First-principles data

compound; symmetry; method; net moment [μB/atom]
monoclinic Rb2AgPdI6; P2_1/c; r²SCAN+rVV10; 0.00
orthorhombic BaMnO2; Pna2_1; r²SCAN+U; 0.00